First-principles data

Task: estimate the r²SCAN+rVV10 result for a substrate-free ultrathin film of anatase-type TiO₂ (parent space group I41/amd, (001) orientation, 6 cation layers) (2×2 periodicity, peroxide formed by adding 2 O to each face per 57 Å² cell) (remark: not checked against measurements; rough).
Answer: triplet energy relative to the singlet 2.3 eV

Task: estimate the r²SCAN + spin-orbit coupling result for L12 Al₃Li (remark: not checked against measurements).
Answer: AFS (sum of spin-up and spin-down) 37.5 Å⁻², average Fermi velocity 13.0 ×10⁵ m/s and N(EF) 0.299 states/(eV atom)

Q: What does rev-vdW-DF2 give for CHCHCHCHCCC_ads on molybdenum (110) (remark: this method missed its lab check)?
A: The formation energy with CH₄(g) and H₂(g) as reference states is 5.63 eV.

Task: estimate the PBEsol result for the [1-11]-oriented step edge on the (110) face of ruthenium aluminide (#221) (stepped (5 4 -1) face without reconstruction, monolayer steps, 10.9 Å terrace width, mean of the 10-coordinate Ru atoms counting bonds up to 3.09 Å).
Answer: z − z_bulk (z along the outward normal of the vicinal surface) -0.03 angstrom, average bond length change relative to bulk -0.5 % and εd − EF (occupied states only) -1.86 eV